{"formula": "ZrSi2", "sg": "P6222", "xc": "DFT-PBEsol", "bulk elastic modulus [GPa]": 142}
{"formula": "VCrPt6", "sg": "#123", "xc": "DFT-PBEsol", "transverse sound velocity vt of the polycrystalline aggregate [km s⁻¹]": 2.575, "Debye temperature from elastic constants [K]": 351.8}
{"formula": "Al3Cu4", "sg": "I4/mmm", "case": "-1% uniaxial strain along [001]", "xc": "DFT-PBEsol", "density of states within about 0.2 eV of the Fermi energy [states/eV per atom]": 0.192, "E_strain [meV atom⁻¹]": 0.574}
{"formula": "Bi2AsTe", "sg": "#166", "xc": "DFT-PBEsol", "lowest optical phonon frequency at Γ (imaginary shown as negative) [cm⁻¹]": 53.77}
{"formula": "Na3FeAs2", "sg": "#72", "xc": "DFT-PBE", "net magnetization [μB per atom]": 0.00}
{"formula": "TiCo4Ge3", "sg": "I4/mmm", "case": "-1.2% biaxial strain in the (001) plane", "xc": "DFT-PBEsol", "lattice constant a [angstrom]": 4.030, "unit cell dimension c [angstrom]": 11.71, "volumetric mass density [g cm⁻³]": 8.754, "nearest-neighbor distance averaged over all atoms [angstrom]": 2.458, "shortest bond length from Ti to its first coordination sphere [angstrom]": 2.507, "maximum first-shell bond length around titanium [angstrom]": 2.871}
{"formula": "Ni5SnS2", "sg": "#139", "case": "constrained to the Ni5GeS2 lattice", "xc": "rev-vdW-DF2", "density of states within about 0.2 eV of the Fermi energy [states/eV per atom]": 0.575}
{"formula": "RhAgP2O8", "sg": "#12", "case": "ε_biax = +3% in the (001) plane", "xc": "PBEsol+DMFT", "largest long-lived d-shell local moment in the paramagnetic state [μB]": 0.053, "largest instantaneous d-shell magnetic moment [μB]": 1.075}